Computed values

With rev-vdW-DF2, we obtain for RuO(tmm) adsorbed on Ru(10-15) (tmm: trimethylenemethane) a shortest bond between an Ru atom of the adsorbate and an Ru atom of the surface of 2.51 Å, a nearest surface Ru distance from adsorbate C of 2.12 Å, a nearest surface Ru distance from adsorbate O of 2.06 Å, a longest C-C bond length in the adsorbate of 1.47 Å, a Ru–C bond length in the adsorbate of 2.25 Å and a Ru–O bond length in the adsorbate of 2.01 Å.
With r²SCAN, we obtain for Y-doped, O-deficient tetragonal Hf₀.₅Zr₀.₅O₂ (P42/nmc) with Y on 12.5% of cation sites and compensating vacancies on 3.12% of O sites (on a (111) polar-phase template at -2% epitaxial strain, in its own energetically favored orientation, one Hf₁₄Zr₁₄Y₄O₆₂ quasirandom configuration) (remark: the same calculation in r2SCAN+rVV10 missed its lab check; the tetragonal cell is distorted, and is tetragonal only on average; linear only in small fields; functionals disagree widely) a mean strain-clamped static permittivity, electronic plus ionic of 88.0, a clamped out-of-plane static dielectric constant, with the fourfold axis tilted about 55° from the normal of 204.5, a lowest principal clamped static permittivity ε^S of 23.4, an intermediate principal clamped static permittivity ε^S of 31.9 and a highest principal component of the static clamped-strain permittivity of 208.8.
With transition-state theory on rev-vdW-DF2//r2SCAN+rVV10 (no better than guessing on published processes), we obtain for the initial uptake of WCl5 after the inhibitor acetylacetone (enol) (100 Pa; a full layer wherever it stays) on pair of bare W(110) and, as its reference, amorphous SiO₂ with 4.1 OH/nm² (precursor pressure of 10 Pa) (remark: this method missed its lab check on sticking probabilities; first steps on ideal surfaces, not a film's selectivity; one patch of a glass that a learned potential made; the limits are for a further step that takes 1 s or no time; the slab has a lower form; this approach missed its lab check on selectivity; uptake on W(110) is rough) a lower limit of log10 of the uptake-rate ratio W(110)/SiO₂ at 250 °C of -11.1, a lower limit of log10 of the uptake-rate ratio W(110)/SiO₂ at 400 °C of -11.7, a lower limit of log10 of the uptake-rate ratio W(110)/SiO₂ at 550 °C of -12.0, an upper end of the range of log10(rate on W(110) / rate on SiO₂) for uptake at 250 °C of -8.5, an upper end of the range of log10(rate on W(110) / rate on SiO₂) for uptake at 400 °C of -6.6 and an upper end of the range of log10(rate on W(110) / rate on SiO₂) for uptake at 550 °C of -5.4.
Calculations on Mo Σ7 (321)[1̄11] symmetric tilt GB (bcc) containing Zr (A = 0.93 nm² per solute) with RPBE (remark: only its sign in r2SCAN was checked against measurements) yield an effect of solute on work of separation, per solute atom, Rice-Wang (positive = cohesion-enhancing, negative = embrittling), without solute rearrangement to other surface sites of 0.04 eV.
With RPBE on r2SCAN+rVV10 geometries, we obtain for one Re atom on unsupported monolayer h-BN with a four-atom pore (one N and its three neighbours missing) (remark: the same calculation in r2SCAN+rVV10 missed its lab check; a second code binds it more weakly) an Eb at the lowest-energy site, relative to the free atom (positive = bound) of 8.26 eV.
With r2SCAN+rVV10, we obtain for HNEt2 adsorbed on amorphous SiO2 with 4.1 OH per nm² (0.69 intact molecules per nm²) (remark: one small patch, and a learned potential made the glass; the surface is metastable, as it has a lower form; at best metastable, as a reacted form is lower in r2SCAN+rVV10) a sum of the net atomic Bader charges over the adsorbate of 0.13 e and a vacuum energy level shift on adsorption of -0.26 eV.
With HSE06 on r2SCAN geometries, we obtain for an O atom (bonded to 4 In; 3.35 Å from the defect) at an O vacancy (charge 0; the missing O was bonded to 3 In and 1 Zn; nearest metals In at 1.8 Å, Zn at 2.4 Å, In at 2.6 Å, In at 2.7 Å and In at 3.0 Å) in amorphous oxide of In and Zn in the atomic ratio 5:1 (remark: such values missed their lab check; a learned potential made the glass; it may ionize in a larger cell) a ¹⁷O NMR quadrupolar coupling parameter C_Q of -3.60 MHz.
Calculations on a random O atom in amorphous oxide of In and Zn in the atomic ratio 1:1 (defectless) with r2SCAN with a full core hole (remark: such values missed their lab check; a learned potential made the glass) yield a mean O K-edge absorption onset over 32 sites (cross-section threshold 0.25 Mb, 1 eV broadening, calibrated to the measured ZnO peak) of 531.61 eV, a minimum O K-edge absorption onset over 32 sites (cross-section threshold 0.25 Mb, 1 eV broadening, calibrated to the measured ZnO peak) of 530.75 eV, a photon energy at which the O K-edge absorption cross-section rises to 0.25 Mb (highest of 32 sites, 1 eV broadening, calibrated on the experimental ZnO peak) of 532.30 eV, an O K-edge NEXAFS onset scatter (1σ, N = 32 sites) of 0.40 eV, an O K-edge absorption onset averaged over the 10 sites bonded to 2 In and 2 Zn (0.25 Mb threshold, 1 eV broadening, calibrated to the measured ZnO peak) of 531.86 eV and an O K-edge absorption onset averaged over the 9 sites bonded to 3 In and 1 Zn (0.25 Mb threshold, 1 eV broadening, calibrated to the measured ZnO peak) of 531.53 eV.